compound	theory	remark	Ru-Cl distance in the transition state (breaking bond) [Å]	Cl-Al distance in the transition state (forming bond) [Å]	magnitude of the transition state's imaginary frequency (rigid slab) [cm-1]	net Bader charge on the adsorbate in the transition state [e]	zero-point correction to the forward barrier [eV]
reaction RuCl4* + AlH2* → AlH2Cl* + RuCl3* on the Al/Ru-terminated RuAl(110) surface	rev-vdW-DF2	further bonds break past the saddle	2.58	2.45	73	-1.15	-0.04